O vacancy near the a-Al2O3/ZnO(11-20) interface, 2.4 Å from the interface 2 plane, in ZnO, coordinated to 4 Zn; HSE06 (remark: one site in one model); net spin polarization N↑ − N↓ in charge state +1: 1 μB; shortest Zn···Zn separation across the vacancy, charge state +1: 3.08 angstrom; largest local magnetic moment by Hirshfeld analysis, on Zn, charge state +1: 0.21 μB
O vacancy near the amorphous La2O3/amorphous SiO2 interface, layer: amorphous SiO2, distance from interface 2: 5.8 Å, bonded atoms: 2 Si; HSE06 (remark: one site in one model); net spin polarization N↑ − N↓ in charge state +2: 0.00 μB; shortest Si···Si separation across the vacancy, charge state +2: 5.61 angstrom
N3≡Ga• + CH3 near the polar-face Si3N4/GaN interface, 0.6 Å into the GaN from its (0001) gallium-face interface with Si3N4 (interface 1); HSE06 (remark: one site in one model; its depth differs with its charge); net spin polarization N↑ − N↓ in charge state +1: 1 μB; largest local magnetic moment by Hirshfeld analysis, on N, charge state +1: 0.55 μB
C dangling bond (backed by three C, a C on a Si site of the top layer) with added S near the interface of SiO2 on the polar faces of 4H-SiC (model 4), 1.1 Å from the SiO2/4H-SiC(0001) Si-face interface (interface 1), on the 4H-SiC side; HSE06 (remark: one site in one model; its depth differs with its charge); net spin polarization N↑ − N↓ in charge state -1: 0.00 μB; shortest bond length of the S atom, to C, charge state -1: 1.777 angstrom; intrinsic atomic orbital charge, S atom, q = -1: -0.48 e
H interstitial near where pseudomorphic In0.5Ga0.5As meets the (001) face of InP, 3.4 Å into InP from interface 1, bonded to 1 P in charge state +1 and to 1 In in charge state -1; HSE06 (remark: one site in one model); net spin polarization N↑ − N↓ in charge state 0: 1 μB; shortest bond length of the H atom, to P, charge state 0: 1.451 angstrom; intrinsic atomic orbital charge, H atom, q = 0: -0.01 e; largest local magnetic moment by Hirshfeld analysis, on In, charge state 0: 0.32 μB
single Sn impurity in hydrogenated a-SiC with 42% H, charge q = 0, average of all cells; r2SCAN (remark: the glass is a bond-switching model); transition-state total magnetic moment for migration: 0.0 μB; d_min(Sn–X), X = any atom, migration saddle point: 1.99 angstrom; elastic strain energy of the glass network at the migration transition state: 2.96 eV
O_N near the SiO2/Si3N4 interface, layer: amorphous Si3N4, distance from interface 2: 2.4 Å, bonded atoms: 3 Si; HSE06 (remark: one site in one model); net spin polarization N↑ − N↓ in charge state +1: 0.00 μB; shortest bond length of the O atom, to Si, charge state +1: 1.738 angstrom; intrinsic atomic orbital charge, O atom, q = +1: -0.82 e
Si DB (3 N back-bonds) with As on the Si site, Si3N4 on polar Al0.25Ga0.75N, near-interface, interface 2 between Al0.25Ga0.75N (N face, (000-1)) and amorphous Si3N4, 5.1 Å into the Si3N4; HSE06 (remark: one site in one model); net spin polarization N↑ − N↓ in charge state -2: 0.00 μB; shortest bond length of the As atom, to N, charge state -2: 1.888 angstrom; intrinsic atomic orbital charge, As atom, q = -2: 0.35 e
V_O–NH complex near the m-HfO2(001)/a-SiO2 interface, depth in a-SiO2 = 2.0 Å, relative to interface 1; HSE06 (remark: one site in one model); net spin polarization N↑ − N↓ in charge state +2: 0.00 μB
one Ne atom on free-standing graphene with a four-atom hole (one C and its three neighbours), at the transition state for passing through; HSE06-D3(BJ) on r2SCAN+rVV10 geometries (remark: the spin state depends on the k-mesh); M_tot (spin): 2 μB
Ge_3≡Ge• + Cl near the GeO2/Ge(001) interface, 1.4 Å from interface 2 on the Ge side; HSE06 (remark: one site in one model); net spin polarization N↑ − N↓ in charge state 0: 0.00 μB; shortest bond length of the Cl atom, to Ge, charge state 0: 2.180 angstrom; intrinsic atomic orbital charge, Cl atom, q = 0: -0.21 e
interstitial H near the interfaces of HfO2 over SiO2 on Si(110), interface 1 (upper (110) face of Si, against SiO2), 3.4 Å deep in Si, 2 bonded Si neighbours when charged +1, 1 when charged -1; HSE06 (remark: one site in one model; its depth differs with its charge); net spin polarization N↑ − N↓ in charge state -1: 0.00 μB; shortest bond length of the H atom, to Si, charge state -1: 1.686 angstrom; intrinsic atomic orbital charge, H atom, q = -1: -0.25 e